Simulation summary

Compound  Space group  System  Method  Remark  Result
m-HfO2  -  Hf vacancy (V(Hf)), net magnetization 0 μB (q = 0), 1 μB (q = -1)  DD-r2SCAN  a lower electronic state was found; the host also self-traps holes; such values missed their lab check  vertical photoionization energy for hole emission from charge state 0 6.43 eV
4H-SiC  P6_3mc  P-on-C substitution next to a Si vacancy (P(C)–V(Si)), on the hexagonal site of Si and the quasi-cubic site of C, magnetic moment 0 μB at charge -1 and 1 μB at charge -2, metastable configuration at charge -2  r²SCAN  the same atoms are lower as another defect; such energies were too low in their lab check  E_opt (vertical), electron photoionization to the conduction band from charge -2 0.86 eV; vertical emission energy for recombination of a valence band hole with the defect in charge state -2 1.74 eV
monoclinic ZrO2  P21/c  Os on Zr's site, net spin 1 μB at charge -3 and 0 μB at charge -4, in a metastable form at charge -4  DD-r2SCAN  one charge is never the lowest (negative U); it has rearranged away from the named sites; such values missed their lab check  E_opt (vertical), electron photoionization to the conduction band from charge -4 1.17 eV
Ga1 In1 O4 Zn1  P2/m  Si-on-Ga substitution next to an O vacancy (Si(Ga)–V(O)), cations ordered, O site, first shell of 1 Ga + 3 In with mean distance 2.15 Å, m_tot = 1 μB at q = +2 and 0 μB at q = +1, metastable (not lowest-energy) state at q = +1  r²SCAN  one charge is never the lowest (negative U); the pair isn't bound at some charges; such energies were too low in their lab check  E_opt (vertical), electron photoionization to the conduction band from charge +1 0.87 eV; vertical emission energy for recombination of a valence band hole with the defect in charge state +1 0.92 eV
alpha-quartz SiO2  P3221  C on O's site, net spin 1 μB at charge +1 and 2 μB at charge 0, in a metastable form at charge 0  HSE  one charge is never the lowest (negative U); such energies were too low in their lab check  E_opt (vertical), electron photoionization to the conduction band from charge 0 5.30 eV; vertical emission energy for recombination of a valence band hole with the defect in charge state 0 2.52 eV
diamond cubic Si  Fd-3m  interstitial Au, net spin 1 μB at charge 0 and 0 μB at charge -1, in a metastable form at charge 0  HISS  one charge is never the lowest (negative U); such values missed their lab check  E_opt (vertical), electron photoionization to the conduction band from charge -1 0.99 eV; vertical emission energy for recombination of a valence band hole with the defect in charge state -1 0.44 eV
β-Si3N4  P6_3/m  Re-on-Si substitution (Re(Si)), net magnetization 2 μB (q = -5), 1 μB (q = -6)  HISS  an unsure charge correction; such values missed their lab check  E_opt (vertical), electron photoionization to the conduction band from charge -6 1.12 eV; vertical emission energy for recombination of a valence band hole with the defect in charge state -6 5.51 eV
alpha-Al2O3  R-3c  Ru-on-Al substitution (Ru(Al)), net magnetization 0 μB (q = -1), 1 μB (q = -2)  HISS  one charge is never the lowest (negative U); such values missed their lab check  E_opt (vertical), electron photoionization to the conduction band from charge -2 2.69 eV; vertical emission energy for recombination of a valence band hole with the defect in charge state -2 6.75 eV